hexagonal Ti2TaC3 [P63/mmc, no. 194] by DFT-r2SCAN => volume per atom 10.5 Å³ per atom
cubic Li2FeNiH6 [Fm-3m, no. 225] by DFT-r2SCAN (remark: the magnetic order is undecided) => net spin moment 0.20 Bohr magnetons per atom
cubic LiZrRuGe [F-43m, no. 216] by DFT-r2SCAN => E_form -0.51 eV atom⁻¹
rhombohedral BaAl2O(BO3)2 [R32, no. 155] by DFT-HSE06 => volume per atom 14.9 Å³ per atom
Ca3Y6Cu5Si5 [P-6m2] by DFT-PBEsol => lowest optical phonon frequency at Γ 29 cm^-1, highest Γ-point phonon frequency without LO–TO splitting 353 cm^-1, Ca vibrational wavenumber (in phase with its own images) 78 cm^-1
orthorhombic CaTa2N4 [Pnma, no. 62] by DFT-r2SCAN => net spin moment 0.00 Bohr magnetons per atom
monoclinic BiSbS3 [P21/m, no. 11] by DFT-r2SCAN => net spin moment 0.00 Bohr magnetons per atom
NOF3 [P-3m1] by r²SCAN+D4 => volume per atom 14.3 Å³ per atom
monoclinic Ba2MoO3F4 [Cc, no. 9] by G0W0 from r²SCAN => lowest direct QP gap from one-shot GW starting from r2SCAN 5.61 eV, E_g,dir − E_g (G0W0 on r2SCAN) 0.00 eV
monoclinic SrLaFe2N3 [C2, no. 5] by DFT-r2SCAN => E_form -0.86 eV atom⁻¹
monoclinic Li2HgSe2 [C2/m, no. 12] by DFT-r2SCAN => high-frequency relative permittivity 5.78
Cs2RbYF6 [Fm-3m] by DFT-r2SCAN => E_form -3.57 eV atom⁻¹
tetragonal HoPd5Ge [P4/mmm, no. 123] by PBEsol, Reuss's bound at 300 K => PBEsol-calculated K_Reuss at 300 K 145.6 GPa
triclinic NaBaOsH7 [P1, no. 1] by DFT-r2SCAN => volume per atom 12.8 Å³ per atom
tetragonal MgZrH4 [P4/mmm, no. 123] by DFT-r2SCAN => theoretical density 3.74 g cm⁻³, cohesive energy 3.20 eV atom⁻¹, DOS at the Fermi level 0.188 per eV per atom
rhombohedral Tl2BaMo2O8 [R-3m, no. 166] by DFT-r2SCAN => net spin moment 0.00 Bohr magnetons per atom
monoclinic K2Pd2In [P21/m, no. 11] by DFT-r2SCAN => theoretical density 3.53 g cm⁻³, energy above the convex hull of competing phases 49 meV atom⁻¹, cohesive energy 2.75 eV atom⁻¹, DOS at the Fermi level 0.47 per eV per atom
KVMoO6 [Cc] by DFT-PBEsol => theoretical density 3.55 g cm⁻³
tetragonal MgHfN2 [I41/amd, no. 141] by r²SCAN+rVV10, averaged at 300 K => direction-averaged hole mass 0.63 m₀
hexagonal Pb2(BO3)F [P63/m, no. 176] by DFT-r2SCAN (remark: without LO-TO splitting) => ω_max(Γ) 1344 cm^-1
monoclinic Li2NiCoO4 [P2/c, no. 13] by r²SCAN+U => theoretical density 4.98 g cm⁻³, energy above the convex hull of competing phases 5 meV atom⁻¹
cubic SrCa3Pd [Pm-3m, no. 221] by DFT-r2SCAN => computed E_gap 0.00 eV
cubic SnSi [F-43m, no. 216] by r²SCAN+rVV10 => theoretical density 4.52 g cm⁻³, energy above the convex hull of competing phases 146 meV atom⁻¹, cohesive energy 4.00 eV atom⁻¹
orthorhombic SrAgScS3 [Cmcm, no. 63] by DFT-PBEsol => theoretical density 4.52 g cm⁻³